LAK + Boltzmann transport with a constant mean free path predicts that alpha-ThSi2-type LaSi2 (#141) (r2SCAN-relaxed structure) (remark: the same calculation in r2SCAN missed its lab check) has an ordinary weak-field Hall coefficient at 295 K (negative if electron-like) (field along a) of -2.41 ×10⁻¹⁰ m³/C, an ordinary weak-field Hall coefficient at 295 K (negative if electron-like) (field along c) of 2.07 ×10⁻¹⁰ m³/C and an ordinary weak-field Hall coefficient at 295 K (negative if electron-like) (averaged over directions) of -0.916 ×10⁻¹⁰ m³/C.
PBEsol + Boltzmann transport with a constant relaxation time predicts that Ta2Se (P4/nmm) (r2SCAN structure) (remark: the same calculation in r2SCAN missed its lab check on Hall coefficients for a constant mean free path; without dispersion, so weakly bound layers or chains may lie too far apart; the mean Hall coefficient's sign depends on the scattering that is assumed; so anisotropic that a polycrystal's value can lie far from the mean) has an ordinary weak-field Hall coefficient at 295 K (negative if electron-like) (field along a) of 1.76 ×10⁻¹⁰ m³/C, an ordinary weak-field Hall coefficient at 295 K (negative if electron-like) (field along c) of 2.81 ×10⁻¹⁰ m³/C and an ordinary weak-field Hall coefficient at 295 K (negative if electron-like) (averaged over directions) of 2.11 ×10⁻¹⁰ m³/C.
PBEsol + Boltzmann transport with a constant relaxation time predicts that rhombohedral Nb6Zn7 (#166) (r2SCAN-relaxed structure) (remark: the same calculation in r2SCAN missed its lab check on Hall coefficients for a constant mean free path) has an ordinary weak-field Hall coefficient at 295 K (negative if electron-like) (field along a) of 3.17 ×10⁻¹⁰ m³/C, an ordinary weak-field Hall coefficient at 295 K (negative if electron-like) (field along c) of -27.3 ×10⁻¹⁰ m³/C and an ordinary weak-field Hall coefficient at 295 K (negative if electron-like) (averaged over directions) of -7.00 ×10⁻¹⁰ m³/C.
LAK + Boltzmann transport with a constant relaxation time gives Pd13Tl9 (P-3m1) (r2SCAN structure) (remark: the same calculation in r2SCAN missed its lab check on Hall coefficients for a constant mean free path; a component's sign depends on the scattering that is assumed) an ordinary weak-field Hall coefficient at 295 K (negative if electron-like) (field along a) of -8.32 ×10⁻¹⁰ m³/C, an ordinary weak-field Hall coefficient at 295 K (negative if electron-like) (field along c) of -1.26 ×10⁻¹⁰ m³/C and an ordinary weak-field Hall coefficient at 295 K (negative if electron-like) (averaged over directions) of -5.97 ×10⁻¹⁰ m³/C.
HSE06 + Boltzmann transport with a constant relaxation time predicts that orthorhombic AuTe2Cl (#63) (relaxed using the r2SCAN functional, a the shortest axis and b the longest) (remark: the same calculation in r2SCAN missed its lab check on Hall coefficients for a constant mean free path; without dispersion, so weakly bound layers or chains may lie too far apart; its Fermi surface is small, so slight doping could change this greatly; a component's sign depends on the scattering that is assumed; so anisotropic that a polycrystal's value can lie far from the mean; numerically unsure, as it hardly conducts in one direction) has an ordinary weak-field Hall coefficient at 295 K (negative if electron-like) (field along a) of -471 ×10⁻¹⁰ m³/C, an ordinary weak-field Hall coefficient at 295 K (negative if electron-like) (field along b) of 1180 ×10⁻¹⁰ m³/C, an ordinary weak-field Hall coefficient at 295 K (negative if electron-like) (field along c) of 959 ×10⁻¹⁰ m³/C and an ordinary weak-field Hall coefficient at 295 K (negative if electron-like) (averaged over directions) of 557 ×10⁻¹⁰ m³/C.
r2SCAN + Boltzmann transport with a constant mean free path gives tetragonal LaIr2B2C (#139) (r2SCAN-relaxed structure) (remark: this method missed its lab check) an ordinary weak-field Hall coefficient at 295 K (negative if electron-like) (field along a) of 3.52 ×10⁻¹⁰ m³/C, an ordinary weak-field Hall coefficient at 295 K (negative if electron-like) (field along c) of 2.15 ×10⁻¹⁰ m³/C and an ordinary weak-field Hall coefficient at 295 K (negative if electron-like) (averaged over directions) of 3.06 ×10⁻¹⁰ m³/C.
HSE06 + Boltzmann transport with a constant mean free path predicts that rhombohedral Sn4As3 (#166) (r2SCAN-relaxed structure) (remark: the same calculation in r2SCAN missed its lab check; without dispersion, so weakly bound layers or chains may lie too far apart; the mean Hall coefficient's sign depends on the scattering that is assumed) has an ordinary weak-field Hall coefficient at 295 K (negative if electron-like) (field along a) of 3.43 ×10⁻¹⁰ m³/C, an ordinary weak-field Hall coefficient at 295 K (negative if electron-like) (field along c) of 3.20 ×10⁻¹⁰ m³/C and an ordinary weak-field Hall coefficient at 295 K (negative if electron-like) (averaged over directions) of 3.35 ×10⁻¹⁰ m³/C.
LAK + Boltzmann transport with a constant mean free path gives rhodplumsite (Rh3Pb2S2) (r2SCAN-relaxed structure) (remark: the same calculation in r2SCAN missed its lab check) an ordinary weak-field Hall coefficient at 295 K (negative if electron-like) (field along a) of -5.81 ×10⁻¹⁰ m³/C, an ordinary weak-field Hall coefficient at 295 K (negative if electron-like) (field along c) of -2.44 ×10⁻¹⁰ m³/C and an ordinary weak-field Hall coefficient at 295 K (negative if electron-like) (averaged over directions) of -4.69 ×10⁻¹⁰ m³/C.
PBEsol + Boltzmann transport with a constant mean free path gives FeSi-type RhSn (r2SCAN-relaxed structure) (remark: the same calculation in r2SCAN missed its lab check; the mean Hall coefficient's sign depends on the scattering that is assumed) an ordinary weak-field Hall coefficient at 295 K (negative if electron-like) of 22.7 ×10⁻¹⁰ m³/C.
PBEsol + Boltzmann transport with a constant mean free path predicts that ThSi2-type YSi2 (r2SCAN-relaxed structure) (remark: the same calculation in r2SCAN missed its lab check) has an ordinary weak-field Hall coefficient at 295 K (negative if electron-like) (field along a) of -1.70 ×10⁻¹⁰ m³/C, an ordinary weak-field Hall coefficient at 295 K (negative if electron-like) (field along c) of -5.54 ×10⁻¹⁰ m³/C and an ordinary weak-field Hall coefficient at 295 K (negative if electron-like) (averaged over directions) of -2.98 ×10⁻¹⁰ m³/C.
HSE06 + Boltzmann transport with a constant mean free path predicts that hexagonal KNi2In9 (#191) (r2SCAN-relaxed structure) (remark: the same calculation in r2SCAN missed its lab check; a component's sign depends on the scattering that is assumed) has an ordinary weak-field Hall coefficient at 295 K (negative if electron-like) (field along a) of 0.829 ×10⁻¹⁰ m³/C, an ordinary weak-field Hall coefficient at 295 K (negative if electron-like) (field along c) of -1.91 ×10⁻¹⁰ m³/C and an ordinary weak-field Hall coefficient at 295 K (negative if electron-like) (averaged over directions) of -0.083 ×10⁻¹⁰ m³/C.
PBEsol + Boltzmann transport with a constant relaxation time predicts that cubic CaTl3 (#221) (r2SCAN-relaxed structure) (remark: the same calculation in r2SCAN missed its lab check on Hall coefficients for a constant mean free path) has an ordinary weak-field Hall coefficient at 295 K (negative if electron-like) of -0.938 ×10⁻¹⁰ m³/C.
PBEsol + Boltzmann transport with a constant mean free path gives CsCl-type AuZn (r2SCAN-relaxed structure) (remark: the same calculation in r2SCAN missed its lab check; the lattice has imaginary phonons at 295 K in one or more functionals) an ordinary weak-field Hall coefficient at 295 K (negative if electron-like) of 0.419 ×10⁻¹⁰ m³/C.
r2SCAN+SOC + Boltzmann transport with a constant relaxation time gives hexagonal SrRh6As4 (#187) (r2SCAN-relaxed structure) (remark: the same calculation in r2SCAN missed its lab check on Hall coefficients for a constant mean free path; a component's sign depends on the scattering that is assumed) an ordinary weak-field Hall coefficient at 295 K (negative if electron-like) (field along a) of -1.85 ×10⁻¹⁰ m³/C, an ordinary weak-field Hall coefficient at 295 K (negative if electron-like) (field along c) of 1.00 ×10⁻¹⁰ m³/C and an ordinary weak-field Hall coefficient at 295 K (negative if electron-like) (averaged over directions) of -0.901 ×10⁻¹⁰ m³/C.
HSE06 + Boltzmann transport with a constant relaxation time gives YNiIn (P-62m) (r2SCAN structure) (remark: the same calculation in r2SCAN missed its lab check on Hall coefficients for a constant mean free path; so anisotropic that a polycrystal's value can lie far from the mean) an ordinary weak-field Hall coefficient at 295 K (negative if electron-like) (field along a) of 1.56 ×10⁻¹⁰ m³/C, an ordinary weak-field Hall coefficient at 295 K (negative if electron-like) (field along c) of 10.7 ×10⁻¹⁰ m³/C and an ordinary weak-field Hall coefficient at 295 K (negative if electron-like) (averaged over directions) of 4.59 ×10⁻¹⁰ m³/C.
LAK + Boltzmann transport with a constant mean free path gives cubic AgCdSb (#216) (r2SCAN-relaxed structure) (remark: the same calculation in r2SCAN missed its lab check; without dispersion, so weakly bound layers or chains may lie too far apart; the mean Hall coefficient's sign depends on the scattering that is assumed) an ordinary weak-field Hall coefficient at 295 K (negative if electron-like) of 0.889 ×10⁻¹⁰ m³/C.
HSE06 + Boltzmann transport with a constant relaxation time gives LaRh3Ga2 (P6/mmm) (r2SCAN structure) (remark: the same calculation in r2SCAN missed its lab check on Hall coefficients for a constant mean free path; may not be converged; so anisotropic that a polycrystal's value can lie far from the mean) an ordinary weak-field Hall coefficient at 295 K (negative if electron-like) (field along a) of -0.250 ×10⁻¹⁰ m³/C, an ordinary weak-field Hall coefficient at 295 K (negative if electron-like) (field along c) of 11.1 ×10⁻¹⁰ m³/C and an ordinary weak-field Hall coefficient at 295 K (negative if electron-like) (averaged over directions) of 3.53 ×10⁻¹⁰ m³/C.
PBEsol + Boltzmann transport with a constant relaxation time predicts that ZrAl3-type Pd3In (#139) (r2SCAN-relaxed structure) (remark: the same calculation in r2SCAN missed its lab check on Hall coefficients for a constant mean free path) has an ordinary weak-field Hall coefficient at 295 K (negative if electron-like) (field along a) of 11.8 ×10⁻¹⁰ m³/C, an ordinary weak-field Hall coefficient at 295 K (negative if electron-like) (field along c) of -0.055 ×10⁻¹⁰ m³/C and an ordinary weak-field Hall coefficient at 295 K (negative if electron-like) (averaged over directions) of 7.84 ×10⁻¹⁰ m³/C.
r2SCAN + Boltzmann transport with a constant mean free path gives orthorhombic BaPtIn2 (#63) (relaxed using the r2SCAN functional, a the shortest axis and b the longest) (remark: this method missed its lab check; the mean Hall coefficient's sign depends on the scattering that is assumed; the bands' parts of the mean Hall coefficient nearly cancel, so unequal scattering could change even its sign) an ordinary weak-field Hall coefficient at 295 K (negative if electron-like) (field along a) of -4.89 ×10⁻¹⁰ m³/C, an ordinary weak-field Hall coefficient at 295 K (negative if electron-like) (field along b) of 2.45 ×10⁻¹⁰ m³/C, an ordinary weak-field Hall coefficient at 295 K (negative if electron-like) (field along c) of 0.392 ×10⁻¹⁰ m³/C and an ordinary weak-field Hall coefficient at 295 K (negative if electron-like) (averaged over directions) of -0.683 ×10⁻¹⁰ m³/C.
HSE06 + Boltzmann transport with a constant mean free path predicts that cubic Re3As7 (#229) (r2SCAN-relaxed structure) (remark: the same calculation in r2SCAN missed its lab check; the mean Hall coefficient's sign depends on the scattering that is assumed) has an ordinary weak-field Hall coefficient at 295 K (negative if electron-like) of 68.0 ×10⁻¹⁰ m³/C.
PBEsol + Boltzmann transport with a constant relaxation time gives ScRe2 (P63/mmc) (r2SCAN structure) (remark: the same calculation in r2SCAN missed its lab check on Hall coefficients for a constant mean free path; the mean Hall coefficient's sign depends on the scattering that is assumed) an ordinary weak-field Hall coefficient at 295 K (negative if electron-like) (field along a) of -0.247 ×10⁻¹⁰ m³/C, an ordinary weak-field Hall coefficient at 295 K (negative if electron-like) (field along c) of 5.86 ×10⁻¹⁰ m³/C and an ordinary weak-field Hall coefficient at 295 K (negative if electron-like) (averaged over directions) of 1.79 ×10⁻¹⁰ m³/C.
PBEsol + Boltzmann transport with a constant relaxation time gives tetragonal Hf2Pd2In (#127) (r2SCAN-relaxed structure) (remark: the same calculation in r2SCAN missed its lab check on Hall coefficients for a constant mean free path; so anisotropic that a polycrystal's value can lie far from the mean) an ordinary weak-field Hall coefficient at 295 K (negative if electron-like) (field along a) of 2.00 ×10⁻¹⁰ m³/C, an ordinary weak-field Hall coefficient at 295 K (negative if electron-like) (field along c) of 7.10 ×10⁻¹⁰ m³/C and an ordinary weak-field Hall coefficient at 295 K (negative if electron-like) (averaged over directions) of 3.71 ×10⁻¹⁰ m³/C.
HSE06 + Boltzmann transport with a constant relaxation time predicts that delta-Ni2Al3 (r2SCAN-relaxed structure) (remark: the same calculation in r2SCAN missed its lab check on Hall coefficients for a constant mean free path) has an ordinary weak-field Hall coefficient at 295 K (negative if electron-like) (field along a) of 2.50 ×10⁻¹⁰ m³/C, an ordinary weak-field Hall coefficient at 295 K (negative if electron-like) (field along c) of 3.61 ×10⁻¹⁰ m³/C and an ordinary weak-field Hall coefficient at 295 K (negative if electron-like) (averaged over directions) of 2.87 ×10⁻¹⁰ m³/C.
HSE06 + Boltzmann transport with a constant mean free path gives orthorhombic SrPb (#63) (r2SCAN-optimized geometry with lattice parameters c < a < b) (remark: the same calculation in r2SCAN missed its lab check; a component's sign depends on the scattering that is assumed; so anisotropic that a polycrystal's value can lie far from the mean) an ordinary weak-field Hall coefficient at 295 K (negative if electron-like) (field along a) of -23.2 ×10⁻¹⁰ m³/C, an ordinary weak-field Hall coefficient at 295 K (negative if electron-like) (field along b) of 1.43 ×10⁻¹⁰ m³/C, an ordinary weak-field Hall coefficient at 295 K (negative if electron-like) (field along c) of -9.32 ×10⁻¹⁰ m³/C and an ordinary weak-field Hall coefficient at 295 K (negative if electron-like) (averaged over directions) of -10.4 ×10⁻¹⁰ m³/C.
PBEsol + Boltzmann transport with a constant mean free path gives B2 RuSi (r2SCAN-relaxed structure) (remark: the same calculation in r2SCAN missed its lab check; the mean Hall coefficient's sign depends on the scattering that is assumed) an ordinary weak-field Hall coefficient at 295 K (negative if electron-like) of -1.74 ×10⁻¹⁰ m³/C.
LAK + Boltzmann transport with a constant relaxation time gives cubic MoZn7 (#225) (r2SCAN-relaxed structure) (remark: the same calculation in r2SCAN missed its lab check on Hall coefficients for a constant mean free path) an ordinary weak-field Hall coefficient at 295 K (negative if electron-like) of -5.32 ×10⁻¹⁰ m³/C.
LAK + Boltzmann transport with a constant relaxation time predicts that L12-ordered CuAu3 (r2SCAN-relaxed structure) (remark: the same calculation in r2SCAN missed its lab check on Hall coefficients for a constant mean free path) has an ordinary weak-field Hall coefficient at 295 K (negative if electron-like) of -0.645 ×10⁻¹⁰ m³/C.
r2SCAN+SOC + Boltzmann transport with a constant mean free path predicts that ScRhSi (Pnma) (r2SCAN structure, axes b < a < c) (remark: the same calculation in r2SCAN missed its lab check; the mean Hall coefficient's sign depends on the scattering that is assumed) has an ordinary weak-field Hall coefficient at 295 K (negative if electron-like) (field along a) of 2.53 ×10⁻¹⁰ m³/C, an ordinary weak-field Hall coefficient at 295 K (negative if electron-like) (field along b) of 1.89 ×10⁻¹⁰ m³/C, an ordinary weak-field Hall coefficient at 295 K (negative if electron-like) (field along c) of -6.32 ×10⁻¹⁰ m³/C and an ordinary weak-field Hall coefficient at 295 K (negative if electron-like) (averaged over directions) of -0.634 ×10⁻¹⁰ m³/C.
RPBE + Boltzmann transport with electron-phonon scattering gives PtCu3 (Pm-3m) (remark: the same calculation in r2SCAN missed its lab check on Hall coefficients for a constant mean free path) an ordinary weak-field Hall coefficient at 295 K (negative if electron-like) of -0.254 ×10⁻¹⁰ m³/C and a phonon-limited Hall mobility at 295 K of 7.1 cm²/(V s).
r2SCAN + Boltzmann transport with a constant mean free path gives Hf2InC MAX phase (#194) (r2SCAN-relaxed structure) (remark: this method missed its lab check; the mean Hall coefficient's sign depends on the scattering that is assumed; the bands' parts of the mean Hall coefficient nearly cancel, so unequal scattering could change even its sign; so anisotropic that a polycrystal's value can lie far from the mean) an ordinary weak-field Hall coefficient at 295 K (negative if electron-like) (field along a) of -0.474 ×10⁻¹⁰ m³/C, an ordinary weak-field Hall coefficient at 295 K (negative if electron-like) (field along c) of 3.47 ×10⁻¹⁰ m³/C and an ordinary weak-field Hall coefficient at 295 K (negative if electron-like) (averaged over directions) of 0.840 ×10⁻¹⁰ m³/C.
HSE06 + Boltzmann transport with a constant mean free path gives rock-salt YP (Fm-3m) (r2SCAN structure) (remark: the same calculation in r2SCAN missed its lab check; its Fermi surface is small, so slight doping could change this greatly) an ordinary weak-field Hall coefficient at 295 K (negative if electron-like) of -30.4 ×10⁻¹⁰ m³/C.
r2SCAN+SOC + Boltzmann transport with a constant mean free path gives orthorhombic Ca2Hg (#62) (at the r2SCAN equilibrium geometry, lattice constants ordered b < a < c) (remark: the same calculation in r2SCAN missed its lab check; so anisotropic that a polycrystal's value can lie far from the mean) an ordinary weak-field Hall coefficient at 295 K (negative if electron-like) (field along a) of -9.74 ×10⁻¹⁰ m³/C, an ordinary weak-field Hall coefficient at 295 K (negative if electron-like) (field along b) of -26.8 ×10⁻¹⁰ m³/C, an ordinary weak-field Hall coefficient at 295 K (negative if electron-like) (field along c) of -6.59 ×10⁻¹⁰ m³/C and an ordinary weak-field Hall coefficient at 295 K (negative if electron-like) (averaged over directions) of -14.4 ×10⁻¹⁰ m³/C.